r²SCAN run on La2Fe2Ni15 (R-3m) finished: average volume per atom = 12.9 A^3/atom
r²SCAN run on Sc4PSe3 (I4/mmm) finished: average volume per atom = 20.0 A^3/atom
r2SCAN+rVV10 run on K₂BaUTe₄ (P2/m) finished: average volume per atom = 39.4 A^3/atom
r²SCAN run on Ti₂Rh₃In₂ (R3̄m) finished: average volume per atom = 17.1 A^3/atom
r2SCAN+rVV10 run on Rb₃Pa₂PuTe₆ (C2/m) finished: average volume per atom = 38.3 A^3/atom
r²SCAN run on CoRhPd (Cmcm) finished: average volume per atom = 13.4 A^3/atom
r²SCAN run on Mg₂PSe (R3m) finished: average volume per atom = 19.6 A^3/atom
r2SCAN+U run on Mn₂NbV₃O₁₂ (P1) finished: average volume per atom = 11.6 A^3/atom